First-principles data

gas-phase Sr(O2CH)2 fragmentation yielding Sr(O2CH) and O2CH by B2GP-PLYP-D3(BJ)//ωB97X-D3(BJ) (remark: not checked against measurements) → BDE(0 K) 5.78 eV
gas-phase reaction [RuCp(CO)2]2 → 2 RuCp(CO)2 by a collision-limit estimate on CCSD(T)//PBE0-D3(BJ) (remark: not checked against measurements) → log₁₀ of the upper-bound high-pressure-limit rate coefficient in s⁻¹ at 200 °C -5.0, log₁₀ of the upper-bound high-pressure-limit rate coefficient in s⁻¹ at 300 °C -0.5, log₁₀ of the upper-bound high-pressure-limit rate coefficient in s⁻¹ at 400 °C 2.6
amorphous oxide of In and Zn in the atomic ratio 1:5, O atom (bonded to 1 In and 3 Zn at 1.97 to 2.15 Å), defect-free, melt-quenched sample 1 by LAK on r2SCAN geometries (remark: such values missed their lab check; a learned potential made the glass) → ¹⁷O quadrupole coupling constant (C_Q) 2.18 MHz
[TeO2F(OH)3]²⁻ dianion in the aqueous phase, octahedral, S = 0 by ωB97M-V/SMD//B3LYP-D4 with no outer waters → intrinsic atomic orbital (IAO) charge of the Te atom 2.78 e, q_IAO(F ligand) -0.70 e, average partial charge on an oxo oxygen atom from intrinsic atomic orbital analysis -1.19 e, average IAO charge per hydroxide ligand -0.57 e, max q_IAO(H) 0.393 e
SiMeCl3 adsorbed on bare RuAl(110), coverage 1.00 per nm², intact by rev-vdW-DF2 (remark: at best metastable, as a reacted form is lower in r2SCAN+rVV10) → shortest bond from adsorbate Cl to surface Ru 2.62 angstrom
perovskite-type PbTiO3, space group P4mm, zero stress, pseudocubic axes with a ≤ b ≤ c by PBEsol (remark: not checked against measurements; functionals give different forms of the perovskite cell) → mean metal–anion–metal bridging angle between octahedra 165.2 °
reaction CHC* → CH* + C* on Al/Sc-terminated Al3Sc(111) precovered with 13.8 N per nm², surface cell area 1.16 nm² by r2SCAN+rVV10//rev-vdW-DF2 (remark: not checked against measurements; the surface itself rearranges; the layer rearranges into a lower form than its reference; the layer rearranges into a higher form than its reference, and a lower one may exist; an adsorbed state may be short-lived; an adsorbed atom has sunk below the surface; the layer has a lower arrangement that the search missed; the layer is metastable) → reaction energy with each species adsorbed separately 0.81 eV
3C-SiC (space group No. 216), nickel-on-silicon substitution, defect charge -1, spin magnetic moment 3 μ_B by HSE06 (remark: its small supercell probably lowers the symmetry; from a small supercell, whose images affect the defect strongly) → on-site spring constant k_min of nickel in the most compliant direction 15.5 eV/Å², intermediate principal value of the onsite force-constant tensor Φ_ii of the nickel atom 15.5 eV/Å², on-site spring constant k_max of nickel in the direction of greatest stiffness 15.8 eV/Å²